Calculated properties

The (100) face of IrBa2O4 [I4/mmm] (10.0 Å thick film) was studied in PBEsol, where its surface energy σ equals 1.00 J m-2.
The (111) surface of Rb2ReCl6 [Fm-3m] (11.5 Å film) was studied in PBEsol (remark: not the ground state), where its total magnetic moment per atom equals 0.33 μ_B/atom.
A neutral Al-on-Cu antisite in IrCu2Al9 [P4/mmm] (48-atom cell) was studied in r²SCAN-L, where its density of states N(E) averaged over approximately E_F ± 0.4 eV equals 0.349 states/eV per atom.
TaMo11Ir4 [Immm] (close pair) was studied in HSE06 (remark: doubtful: it includes the strain energy of another functional's geometry), where its E(pair) − E(isolated defects) equals 0.397 eV.
Within r²SCAN, neutral Cu in an interstitial position in Sn4MnTe5 [I4] (pure-element reservoirs, 30-atom supercell) (remark: not the ground state; doubtful: it includes the strain energy of another functional's geometry) is found to have an E_f of 1.51 eV.
Within r²SCAN, the (010) face of AlIn2P3 [Cm] (12.2 Å thick film) is found to have an electron affinity χ of 4.12 eV.
LuScS3 [Pnma] was studied in r²SCAN, where its ρ equals 4.902 g/cm^3, its mean distance to the closest neighbouring atom equals 2.588 Å, its lattice constant a equals 6.835 Å, its b lattice parameter equals 9.924 Å, its lattice parameter c equals 6.314 Å and its mean nearest-neighbour (NN) distance of scandium for a coordination number of 6 equals 2.685 Å.
Within PBEsol, the (110) face of CoMnO4 [Imma] (8.0 Å thick film) (remark: doubtful: the gap is so narrow that the bands may be crossed or inverted) is found to have a calculated E_g of 0.04 eV.
The (110) face of La2PAs [P4/mmm] (9.1 Å thick film) was studied in WC, where its vacuum work function equals 3.51 eV.
Within r²SCAN, CaSrGe [P4/nmm] is found to have a lattice constant a of 4.954 Å and a lattice parameter c of 7.724 Å.
Li3NaPo4Se4S4 [C222] was studied in PET-MAD-S 1.6 (machine-learned potential), where its volume equals 24.1 Å3/atom.
Within HSE12s, the (11-20) surface of Cd3Zn2S2Te3 [R3m] (8.5 Å film) is found to have a calculated E_g of 2.38 eV.
WPd2Ag [P4/mmm] was studied in r²SCAN+D3(BJ)-ATM, where its density of states N(E) averaged over approximately E_F ± 0.2 eV equals 0.455 states/eV per atom and its ⟨v_F⟩ equals 5.868 10⁵ m/s.
A neutral C vacancy in Hf4CN3 [P4/mmm] (pure-element reservoirs, 32-atom supercell) was studied in SevenNet-l3i5 (machine-learned potential), where its E_f equals 1.69 eV.
A (10-10) surface slab of In6MgCa2 (thickness t ≈ 11 Å (ordered-cell indices), Tl substitution at the outermost In sites) was studied in HSE06, where its calculated E_g equals 0.00 eV.
Within rVV10, a neutral Te vacancy (site 3 of 4) in TiZr3Te8 [C2/m] (pure-element reservoirs, 24-atom supercell) is found to have an E_f of 2.77 eV.